crystal	case	method	energy of zero-point vibrations [eV]
gaseous SrCp2⁻	doublet, anion of: bis(cyclopentadienyl)strontium	ωB97X-D3(BJ)	4.515